Compound & Symmetry & System & Theory & Result \\
\hline
K4ICl3 & Pm-3m & neutral K vacancy (next to 4 Cl and 2 I), 32-atom cell & PW91 & total spin magnetic moment of the cell 1 Bohr magnetons; maximum site-projected spin moment 0.453 Bohr magnetons \\
HgS & - & (110) film, about 10 Å thick & DFT-PBEsol & computed Eg^dir 0.503 eV \\